Simulation summary

We ran r2SCAN on AlCaMg₂ (Cmcm) and found that its bulk modulus B is 38 GPa.

We ran r2SCAN on CsTlSbF5 (Cmcm) and found that its splitting of the top two valence bands is 0.00 eV.

We ran r2SCAN shifted to the HSE06 gap on KCdPO4 (Cmcm) and found that its long-wavelength index of refraction is 1.69, its optical dielectric constant is 2.87, its index of refraction at 589 nm is 1.71, its Δn(λ → ∞) is 0.044, its optical birefringence at 589 nm is 0.047 and its Abbe value is 57.

When Ca₃Er₂N₆Pu (C2/m) is calculated with r2SCAN, the distance between the nearest plutonium and nitrogen atoms is 2.15 angstrom, the distance between the nearest erbium and nitrogen atoms is 2.38 angstrom and the distance between the nearest calcium and nitrogen atoms is 2.48 angstrom.

When RhAl4Ge (I41/amd) is calculated with r2SCAN, the real part ε1 of the complex permittivity for 633 nm light is 12 and the ε2 at 633 nm is 19.

We ran r2SCAN on AgCa₂Pt (Fm3̄m) and found that its ε2 at 0.5 eV excluding the intraband (Drude) term is 32, its ε2 at 0.75 eV excluding the intraband (Drude) term is 15, its ε2 at 1 eV excluding the intraband (Drude) term is 17, its ε2 at 1.25 eV excluding the intraband (Drude) term is 14, its ε2 at 1.5 eV excluding the intraband (Drude) term is 21 and its ε2 at 2 eV excluding the intraband (Drude) term is 11.

When La₂PdRh₃Si₄ (P4̄m2) is calculated with r2SCAN, the hyperbolic window width is 0.00 eV and the average interband contribution to Im(ε) in the 800–2500 nm range is 39.

When BaCoIn6 (P4/mmm) is calculated with r2SCAN, the magnetic moment per atom is 0.00 μ_B/atom.